DFT results

Formula & System & Theory & Remark & Result \\
\hline
reaction Ta(N(CH3)2)2(NH2)* → Ta(N(CH3)2)(NH2)* + N(CH3)2* on N-terminated ε-TaN(10-11) & - & harmonic transition-state theory on optB88-vdW//rev-vdW-DF2 & the same calculation in rev-vdW-DF2 missed its lab check on barriers & log10(k1/s⁻¹), forward step, T = 200 °C 5.5; log10(k1/s⁻¹), forward step, T = 300 °C 6.7; log10(k1/s⁻¹), forward step, T = 400 °C 7.6; log10 of the backward rate constant in site⁻¹ s⁻¹ at 300 °C and unit coverages 3.8 \\
uncharged aqueous species [SnCl(OH)(H2O)2] & singlet, see-saw structure & ωB97M-V/SMD//B3LYP-D4 with no outer waters & - & IAO charge on Sn 1.00 e; IAO charge on the Cl ligand -0.59 e; hydroxo ligand charge q(OH) from IAO population analysis -0.62 e; average IAO charge per water ligand 0.10 e; IAO charge on the most positive H 0.424 e \\